First-principles data

LuMn3Fe4O12 (Immm); PBE+U; maximum atom-resolved spin moment 4.270 μB
Ge2BiGa3Se8 (#21), at the lattice parameters of Ge2BiSb3Se8; PBE (remark: doubtful); mean density of states in a window of roughly ±0.4 eV centred on EF 0.415 states/eV per atom
Ag2AlGaSe4 (#82); r2SCAN; hole effective mass (harmonic mean over directions) 0.382 m0
K2CaSiO4 (#121); SevenNet-0 (machine-learned potential); average volume per atom 16.7 Å3/atom
CoNiAl2 (#123); PET-OMAD-S (machine-learned potential) (remark: without LO-TO splitting); highest phonon wavenumber at q = 0 (without LO–TO splitting) 373 cm⁻¹
ordered Ta1.6Nb0.4C (#12); WC (remark: doubtful: it includes the strain energy of another functional's geometry); ΔEf -0.64 eV atom⁻¹
Ba2TiSnO6 (P4/mmm), at 4 GPa; PBEsol; average volume per atom 13.0 Å3/atom
LiLaRu2O6 (P4/mmm), at 20 GPa; PBE; mean density of states in a window of roughly ±0.2 eV centred on EF 0.650 states/eV per atom
PbTiO2Se (#123); r2SCAN (remark: doubtful: the gap is so narrow that the bands may be crossed or inverted); calculated band-gap energy 0.08 eV
BN (boron nitride), two-dimensional (2D) nanosheet, isotropic in-plane strain of -1%; r2SCAN; calculated minimum direct energy gap 5.514 eV
CsCl-type LiHg (Pm-3m), +1.5% uniaxial strain along [110], other dimensions held; PBEsol (remark: without LO-TO splitting); highest phonon wavenumber at q = 0 (without LO–TO splitting) 282 cm⁻¹
ordered Al0.75In0.25N (#38), ordered Ima2 structure; r2SCAN; ΔEf -1.19 eV atom⁻¹